CdInPS (R3m)
functional: PET-OMAD-S (machine-learned potential)
elastic constant C44: 20.79 GPa
Poisson's ratio (Hill average): 0.320
longitudinal speed of sound in a polycrystal: 4.414 km/s
transverse speed of sound in a polycrystal: 2.271 km/s
elastic Debye temperature: 258.6 K

Ti3Nb3Pb2 (R32)
functional: MS0
volume: 18.7 Å³ per atom

Co3Ru2 (P4/mmm)
functional: PBEsol
calculated band gap: 0.00 eV

inverse spinel Mg2TiO4 (Imma), +3% biaxial strain in the (010) plane, other dimensions held
functional: MACE-MPA-0 (machine-learned potential)
energy relative to the unstrained cell: 21.05 meV/atom
mean in-plane stress, positive in tension: 9.463 GPa